* hydroxylated α-Al2O3(0001), with 15.3 bridging OH per nm², surface Al atom (bonded to 5 O; 1.4 Å below the adsorbate-free surface's top heavy atom) beside intact adsorbed MoF6, coverage 0.73 per nm²: PBEsol ΔSCF on r2SCAN+rVV10 geometries (remark: its lab check passed, but had no case like this; its calibration, in a metal, may not carry over; a bond of the surface opens) Al 2p3/2 XPS binding energy referred to the vacuum level of the surface before adsorption and calibrated to a single measured peak 77.75 eV
* bare (110) face of RuAl, surface Al atom (bonded to 6 Ru and 3 Al, and to Co of the adsorbate; level with the adsorbate-free surface's top heavy atom) beside intact adsorbed CoCp(CO)2, surface coverage 1.00 nm⁻²: r2SCAN ΔSCF on r2SCAN+rVV10 geometries (remark: its lab check passed, but had no case like this; its calibration, in a metal, may not carry over) Al 2p3/2 core-electron binding energy (CEBE) from EF on a scale anchored to one measured line 71.79 eV